Calculations on KNi₄Al₂As₂ (P4/mmm, #123) with r²SCAN yield a D_calc of 5.41 g/cm³, a signed distance to the hull of all other phases (positive above) of 46 meV atom⁻¹, a cohesive energy of the solid of 4.11 eV per atom and a D(EF) of 0.55 per eV per atom.
Calculations on tetragonal LiYO₂ with PBE yield a D_calc of 4.08 g/cm³, a signed distance to the hull of all other phases (positive above) of 27 meV atom⁻¹ and a cohesive energy of the solid of 5.92 eV per atom. As measured, LiYO2 (phase not stated) has a density of 4.12 g/cm³.
Calculations on CsCuSe (P6₃/mmc, #194) with optB86b-vdW yield a D_calc of 5.43 g/cm³ and a signed distance to the hull of all other phases (positive above) of 34 meV atom⁻¹.
With r²SCAN, we obtain for CuZrF₆ (I4/mmm, #139) a D_calc of 3.42 g/cm³, a signed distance to the hull of all other phases (positive above) of 50 meV atom⁻¹ and a cohesive energy of the solid of 5.02 eV per atom.